First-principles data

Within PBEsol, rock-salt mercuric sulfide is found to have a density of states within about 0.2 eV of the Fermi energy of 0.467 states/eV per atom and a mean Fermi velocity ⟨vF⟩ of 5.804 10⁵ m/s.
Within AM05, Hf6CuGa2 in P-62m is found to have a density of states within about 0.2 eV of the Fermi energy of 0.939 states/eV per atom.
Within r²SCAN+rVV10, trigonal ZrSeTe in P3m1, #156 (under biaxial strain of +1.2% in the (0001) plane) is found to have a density of states within about 0.2 eV of the Fermi energy of 0.179 states/eV per atom, an E_strain of 2.043 meV per atom and an average of the two in-plane principal stresses (tension taken as positive) of 1.077 GPa.
orthorhombic NiTiSi3 in Cmmm, #65 (at the lattice parameters of ZrNiSi3) was studied in r²SCAN+rVV10, where its density of states within about 0.2 eV of the Fermi energy equals 0.290 states/eV per atom.
Fe2Mn3Pt in P-3m1 (-1.2% biaxial strain in the (0001) plane) was studied in LDA, where its density of states within about 0.2 eV of the Fermi energy equals 1.020 states/eV per atom, its spin polarization near EF equals 61.90 % and its largest on-site spin moment equals 2.458 μ_B.
cubic WO2 (tungsten(IV) oxide) in Fm-3m, #225 was studied in LDA+U, where its density of states within about 0.2 eV of the Fermi energy equals 1.331 states/eV per atom and its mean Fermi velocity ⟨vF⟩ equals 2.205 10⁵ m/s.
Within r²SCAN, orthorhombic Al3AgY4 in Pmm2, #25 is found to have a density of states within about 0.2 eV of the Fermi energy of 0.869 states/eV per atom.
Within TPSS, tetragonal Hg2PdTi in P4/mmm, #123 (remark: not the ground state) is found to have a density of states within about 0.2 eV of the Fermi energy of 0.961 states/eV per atom, a spin polarization near EF of 31.09 % and a largest on-site spin moment of 1.142 μ_B.
Within r²SCAN, monoclinic Ag5Sc in C2/m, #12 (under biaxial strain of +2% in the (010) plane) is found to have a density of states within about 0.2 eV of the Fermi energy of 0.456 states/eV per atom and an average of the two in-plane principal stresses (tension taken as positive) of 0.829 GPa.
Within r²SCAN, rhombohedral TiIn2KCl6 in R3, #146 (uniaxial [1-100] strain of -1%) is found to have a density of states within about 0.2 eV of the Fermi energy of 0.496 states/eV per atom, a spin polarization near EF of 100 % and a largest on-site spin moment of 0.911 μ_B.
Within LDA, triclinic AgSe2Br6 in P-1, #2 (external pressure of 1 GPa) is found to have a density of states within about 0.2 eV of the Fermi energy of 0.367 states/eV per atom.
tetragonal Mg3Co2Mn in P4/mmm, #123 was studied in PBEsol, where its density of states within about 0.2 eV of the Fermi energy equals 1.127 states/eV per atom, its spin polarization near EF equals -70.98 %, its Voigt–Reuss–Hill shear modulus equals 32.88 GPa, its modulus of elasticity (Hill average) equals 87.34 GPa, its C11 equals 93.05 GPa and its C12 equals 87.57 GPa.
CeSi2 in I41/amd was studied in HISS, where its density of states within about 0.2 eV of the Fermi energy equals 0.871 states/eV per atom.
Within r²SCAN, ErSnO in P4/nmm is found to have a density of states within about 0.2 eV of the Fermi energy of 1.131 states/eV per atom, a spin polarization near EF of -82.36 % and a largest on-site spin moment of 2.911 μ_B.
Within PBEsol, orthorhombic ordered InP0.25Sb0.75 in I222, #23 is found to have a density of states within about 0.2 eV of the Fermi energy of 0.401 states/eV per atom.
Within vdW-DF-cx, trigonal Pd2ZrBaSb2 in P-3m1, #164 is found to have a density of states within about 0.2 eV of the Fermi energy of 0.477 states/eV per atom.
Within HSE06, Ba4CoAu in C2/m (on the lattice of Ba4PtAu) is found to have a density of states within about 0.2 eV of the Fermi energy of 0.531 states/eV per atom.
Within OFR2, orthorhombic MnNiY in Pmma, #51 is found to have a density of states within about 0.2 eV of the Fermi energy of 1.231 states/eV per atom.
Within PBEsol, tetragonal CdAuSrGe2 in I-4m2, #119 is found to have a density of states within about 0.2 eV of the Fermi energy of 0.230 states/eV per atom.
Within LDA (VWN), tetragonal MgZnSiAl2 in I4mm, #107 (uniaxial [110] strain of +2%) is found to have a density of states within about 0.2 eV of the Fermi energy of 0.326 states/eV per atom.
tetragonal AlPt2Ca in P4/mmm, #123 was studied in r²SCAN, where its density of states within about 0.2 eV of the Fermi energy equals 0.377 states/eV per atom, its Voigt–Reuss–Hill shear modulus equals 49.29 GPa, its modulus of elasticity (Hill average) equals 130.8 GPa, its C11 equals 155.6 GPa, its C12 equals 96.97 GPa and its C13 equals 106.6 GPa.
Within HSEsol+SOC, orthorhombic Co2MoTi3Si3 in Amm2, #38 (under biaxial strain of +2% in the (001) plane) is found to have a density of states within about 0.2 eV of the Fermi energy of 0.389 states/eV per atom.
monoclinic Cu2NiIr in C2/m, #12 was studied in SCAN+rVV10, where its density of states within about 0.2 eV of the Fermi energy equals 0.892 states/eV per atom and its mean Fermi velocity ⟨vF⟩ equals 3.016 10⁵ m/s.
Within revTPSS, cubic Ni4TiMg in F-43m, #216 is found to have a density of states within about 0.2 eV of the Fermi energy of 0.708 states/eV per atom.